DFT results

SeSr<sub>6</sub>Te<sub>5</sub> (010) in C2/m (slab thickness = 6.9 Å) was studied in EV93, where its electron affinity χ equals 2.39 eV. Within r2SCAN, AuCuPt<sub>2</sub> in R-3m is found to have a volume of 15.0 Å³/atom. Within rev-vdW-DF2, B2 LiTl is found to have a D(E) averaged from about 0.2 eV below to about 0.2 eV above E<sub>F</sub> of 0.343 states/eV per atom and an average v<sub>F</sub> of 13.09 10⁵ m/s. Zr2Ti3Ni2 in C2/m was studied in HSE06, where its D(E) averaged from about 0.4 eV below to about 0.4 eV above E<sub>F</sub> equals 0.674 states/eV per atom. The Zr<sub>Hf</sub> defect (12-fold site) in As<sub>2</sub>GeHf<sub>6</sub> in P31m (1/18 substitution) was studied in r2SCAN, where its unit cell dimension a equals 7.234 Å, its cell parameter along the c axis equals 3.815 Å, its average distance from the impurity site to the 12 nearest atoms equals 3.023 Å and its relative change in mean atomic volume equals 0.275 %. A (010) film of YPt2In (about 9 Å thick (on the ordered crystal's own axes), with Al for the outermost In) was studied in HSE06, where its D(E) averaged from about 0.2 eV below to about 0.2 eV above E<sub>F</sub> equals 0.397 states/eV per atom. The (11-20) surface of TiNbCAs in P-3m1 (4.9 Å film) was studied in HSE06 (remark: doubtful: it includes the strain energy of another functional's geometry), where its surface energy per unit area equals 2.38 J/m2. Pd12AuBi3 in P4/mmm was studied in r2SCAN+SOC, where its D(E) averaged from about 0.4 eV below to about 0.4 eV above E<sub>F</sub> equals 0.507 states/eV per atom. NbO<sub>8</sub>TaV<sub>2</sub> in Immm was studied in SCAN+rVV10, where its D(E) averaged from about 0.4 eV below to about 0.4 eV above E<sub>F</sub> equals 0.351 states/eV per atom, its spin polarization near the Fermi level equals 93.48 % and its largest local spin magnetic moment μ<sub>spin</sub> equals 1.805 μ_B. Au<sub>4</sub>Pd<sub>3</sub>ScTi in Cm was studied in r2SCAN+rVV10+SOC (remark: doubtful: it includes the strain energy of another functional's geometry), where its heat of formation equals -0.61 eV per atom. The neutral In<sub>Ga</sub> defect (site 1 of 3) in Ga<sub>5</sub>InP<sub>6</sub> in R3 (24 atoms per supercell) was studied in r2SCAN, where its mean radial shift ⟨Δr⟩ of the defect's first neighbours (negative if inward) equals 0.139 Å and its greatest distance moved by any host atom equals 0.141 Å. The neutral V<sub>Al</sub> defect (site 1 of 2) in Al<sub>2</sub>As<sub>6</sub>Ga<sub>3</sub>In in Pm (supercell size: 48 atoms, reference: pure elements) was studied in r2SCAN, where its formation energy E<sub>f</sub> equals 4.33 eV.